Computed values

When InMe3 adsorbed on dried amorphous SiO2, with strained, exposed Si and 1.4 free OH per nm² (associative (non-dissociative) adsorption at 0.69 nm⁻²) is calculated with r2SCAN+rVV10 (remark: one small patch, and a learned potential made the glass; the surface is metastable, as it has a lower form; at best metastable, as a reacted form is lower in r2SCAN+rVV10), the surface preparation energy (distortion to the adsorption geometry) is 0.03 eV, the deformation energy of the adsorbate is 0.06 eV, the interaction energy of adsorbate and substrate frozen in their adsorbed geometries is -0.93 eV and the nonlocal dispersion contribution to the adsorption energy is -0.34 eV.